First-principles data

Compound, Symmetry, System, Method, Remark, Result
monoclinic SiBr2Cl, "C2/m, #12", -, DFT (LDA), -, lowest ω_opt(Γ) (< 0 if imaginary) 36.25 cm-1
rhombohedral ScInS2, "R3m, #160", -, SG4, -, average volume per atom 21.4 Å³/atom
SnGe, F-43m, -, TM, -, mean density of states in a window of roughly ±0.2 eV centred on EF 0.021 states/eV per atom
tetragonal Ag2Ni3Zn, "P4/mmm, #123", -, DFT-PBEsol, without LO-TO splitting, highest phonon wavenumber at q = 0 (without LO–TO splitting) 260 cm-1
tetragonal SrNiZnAl2, "I4mm, #107", -, optB88-vdW, -, ΔEf -0.41 eV/atom
tetragonal TaWGeSi3, "P4mm, #99", -, r2SCAN+SOC, -, mean density of states in a window of roughly ±0.2 eV centred on EF 0.208 states/eV per atom
tetragonal BaMgHfSe4, "P4/nbm, #125", -, DFT-HSE06, -, theoretical minimum direct band gap 3.587 eV
B19 TiAu martensite, -, (100)-plane biaxial strain: -3%, DFT-r2SCAN, -, lowest ω_opt(Γ) (< 0 if imaginary) 61.64 cm-1
orthorhombic SrCa2MgO4, "Cmmm, #65", -, DFT-PBEsol, -, low-frequency dielectric constant 17.3
tetragonal Zr2SiSb3, "P-4m2, #115", -, DFT-PBEsol, -, elastic tensor component C33 216.3 GPa; elastic tensor component C44 58.75 GPa; intraband plasma frequency ωp (isotropic average) 3.323 eV; free-carrier plasma energy in the ab plane 3.874 eV; intraband plasma energy for polarisation parallel to the c axis 1.762 eV; direction-averaged resistivity scaling figure of merit (ρ0λ) 26.97 10⁻¹⁶ Ω m²
hexagonal Ti3Co2Ir3, "P-62m, #189", "-3.6% [0001] uniaxial strain, lateral dimensions fixed", DFT-r2SCAN, -, theoretical band gap 0.00 eV
monoclinic AlGa3TeSe2S, "Pm, #6", -, r2SCAN+D3(BJ), -, average volume per atom 25.7 Å³/atom